Computed values

The removal of one surface atom as TiF4(g) on reconstructed fluorinated rutile TiO₂(110) with terminal and bridging F, after replacing 5.2 O per nm² by 2 F each (1.15 nm² cell) was studied in RPBE//r2SCAN+rVV10 (remark: not checked against measurements; a rebuilt layer, which a real surface needn't reach; an upper bound; sensitive to the slab's thickness), where its minimum removal energy over the sites sampled, any ligands coming from the surface equals 0.51 eV.
Within rev-vdW-DF2//r2SCAN+rVV10, the removal of one surface atom as GeO(g) on Ge(100)-(2×1), with one H on each dimer atom, after adsorbing 6.3 O per nm² (1.28 nm² cell) (remark: not checked against measurements; a rebuilt layer, which a real surface needn't reach; an upper bound) is found to have a minimum removal energy over the sites sampled, any ligands coming from the surface of 3.30 eV.
Within r2SCAN+rVV10, the removal of one surface atom as Rh(g) on initially unpassivated rhodium (111) surface with oxygen adsorbed to an areal density of 12.1 atoms/nm² (0.75 nm² cell) (remark: not checked against measurements; a rebuilt layer, which a real surface needn't reach; an upper bound; its electronic state is in doubt; r2SCAN+rVV10's magnetism here may be an artefact) is found to have a minimum removal energy over the sites sampled, any ligands coming from the surface of 6.99 eV.
Within RPBE//r2SCAN+rVV10, the removal of one surface atom as RuF2(g) on initially unpassivated ruthenium (101̄0) surface with fluorine adsorbed to an areal density of 26.2 atoms/nm² (0.92 nm² cell) (remark: not checked against measurements; a rebuilt layer, which a real surface needn't reach; an upper bound; its electronic state is in doubt) is found to have a minimum removal energy over the sites sampled, any ligands coming from the surface of 2.78 eV.